According to r2SCAN, LaRh2Ge (Cmcm) has a specific surface energy of the easiest face in its most favourable termination of 0.98 J/m^2 and a work function of the most stable termination of the lowest-energy surface of 2.43 eV.

At the r2SCAN level, Ta5Ge3B (P63/mcm, no. 193) shows a specific surface energy of the easiest face in its most favourable termination of 1.50 J/m^2.

According to r2SCAN, Pd13Te2 (P-1, no. 2) has a specific surface energy of the easiest face in its most favourable termination of 0.69 J/m^2 and a work function of the most stable termination of the lowest-energy surface of 4.52 eV.

At the r2SCAN level, Ta4Nb5 (I4/mmm) shows a specific surface energy of the easiest face in its most favourable termination of 2.17 J/m^2 and a work function of the most stable termination of the lowest-energy surface of 4.58 eV.

At the r2SCAN level, Ti3C2Sb (P63/mmc, no. 194) shows a specific surface energy of the easiest face in its most favourable termination of 0.08 J/m^2 and a work function of the most stable termination of the lowest-energy surface of 4.68 eV.

According to r2SCAN, MnIr8 (I4/mmm, no. 139) has a specific surface energy of the easiest face in its most favourable termination of 2.39 J/m^2 and a work function of the most stable termination of the lowest-energy surface of 5.35 eV.

According to r²SCAN+rVV10, CuSn2Sb3 (Cc, no. 9) has a specific surface energy of the easiest face in its most favourable termination of 0.52 J/m^2.

According to r2SCAN, CrB-type HfAl has a specific surface energy of the easiest face in its most favourable termination of 1.94 J/m^2 and a work function of the most stable termination of the lowest-energy surface of 3.93 eV.

At the r2SCAN level, Zr3PSe3 (P21/m, no. 11) shows a specific surface energy of the easiest face in its most favourable termination of 0.34 J/m^2 and a work function of the most stable termination of the lowest-energy surface of 4.38 eV.

According to r2SCAN, HfZrC2 (R-3m) has a specific surface energy of the easiest face in its most favourable termination of 1.79 J/m^2 and a work function of the most stable termination of the lowest-energy surface of 4.07 eV.

At the r²SCAN+rVV10 level, Nb3Se3S (P63/m) shows a specific surface energy of the easiest face in its most favourable termination of 0.52 J/m^2 and a work function of the most stable termination of the lowest-energy surface of 4.92 eV.

According to r2SCAN, HfZn4 (Imma, no. 74) has a specific surface energy of the easiest face in its most favourable termination of 1.07 J/m^2 and a work function of the most stable termination of the lowest-energy surface of 4.26 eV.

According to r2SCAN, Zr7N8 (P-1, no. 2) has a specific surface energy of the easiest face in its most favourable termination of 1.42 J/m^2 and a work function of the most stable termination of the lowest-energy surface of 2.30 eV.

According to r²SCAN+rVV10, Ba7Sb3O2 (I4/mmm) has a specific surface energy of the easiest face in its most favourable termination of 0.40 J/m^2 and a work function of the most stable termination of the lowest-energy surface of 2.21 eV.

According to r²SCAN+rVV10, Sc4Bi3Te (Cmmm, no. 65) has a specific surface energy of the easiest face in its most favourable termination of 0.61 J/m^2 and a work function of the most stable termination of the lowest-energy surface of 3.81 eV.

At the r2SCAN level, Y2SbS (Pnma, no. 62) shows a specific surface energy of the easiest face in its most favourable termination of 0.92 J/m^2 and a work function of the most stable termination of the lowest-energy surface of 3.25 eV.

According to r2SCAN, Mg2IrAl3 (P63/mmc) has a specific surface energy of the easiest face in its most favourable termination of 0.77 J/m^2 and a work function of the most stable termination of the lowest-energy surface of 3.88 eV.

According to r²SCAN+rVV10, Heusler ScNi2Sn (Fm-3m, no. 225) has a specific surface energy of the easiest face in its most favourable termination of 1.56 J/m^2.

At the r2SCAN level, AlHf3N2 (P63/mmc, no. 194) shows a specific surface energy of the easiest face in its most favourable termination of 1.81 J/m^2 and a work function of the most stable termination of the lowest-energy surface of 3.41 eV.

According to r²SCAN+rVV10, Sc4P3Te (P63/mmc) has a specific surface energy of the easiest face in its most favourable termination of 1.22 J/m^2 and a work function of the most stable termination of the lowest-energy surface of 4.73 eV.

According to r2SCAN, YAl3C3 (P63/mmc, no. 194) has a specific surface energy of the easiest face in its most favourable termination of 1.76 J/m^2 and a work function of the most stable termination of the lowest-energy surface of 2.59 eV.

According to r2SCAN, Hf6Rh7Ga16 (Fm-3m, no. 225) has a specific surface energy of the easiest face in its most favourable termination of 0.98 J/m^2 and a work function of the most stable termination of the lowest-energy surface of 4.36 eV.

According to r2SCAN, TaSiAs (P4/nmm, no. 129) has a specific surface energy of the easiest face in its most favourable termination of 0.93 J/m^2 and a work function of the most stable termination of the lowest-energy surface of 5.21 eV.

According to r²SCAN+rVV10, TaTe4 (P4/mcc) has a specific surface energy of the easiest face in its most favourable termination of 0.24 J/m^2 and a work function of the most stable termination of the lowest-energy surface of 4.90 eV.

At the r2SCAN level, Ta5Ru3 (Cmmm, no. 65) shows a specific surface energy of the easiest face in its most favourable termination of 2.42 J/m^2 and a work function of the most stable termination of the lowest-energy surface of 4.59 eV.

According to r2SCAN, NaTc3As2 (C2/m) has a specific surface energy of the easiest face in its most favourable termination of 0.31 J/m^2 and a work function of the most stable termination of the lowest-energy surface of 2.97 eV.

At the r2SCAN level, TiW3 (Immm, no. 71) shows a specific surface energy of the easiest face in its most favourable termination of 2.37 J/m^2.

According to r2SCAN, Y3Te2 (Pnma, no. 62) has a specific surface energy of the easiest face in its most favourable termination of 0.54 J/m^2 and a work function of the most stable termination of the lowest-energy surface of 4.01 eV.

At the r2SCAN level, Y2MgIr2 (Immm, no. 71) shows a specific surface energy of the easiest face in its most favourable termination of 1.07 J/m^2 and a work function of the most stable termination of the lowest-energy surface of 3.38 eV.

At the r²SCAN+rVV10 level, La3BiO2 (I4/mmm, no. 139) shows a specific surface energy of the easiest face in its most favourable termination of 0.55 J/m^2 and a work function of the most stable termination of the lowest-energy surface of 2.16 eV.

According to r2SCAN, Zr3O (P6322, no. 182) has a specific surface energy of the easiest face in its most favourable termination of 1.76 J/m^2.

According to r2SCAN, La2SnSb (Cmcm) has a specific surface energy of the easiest face in its most favourable termination of 0.56 J/m^2.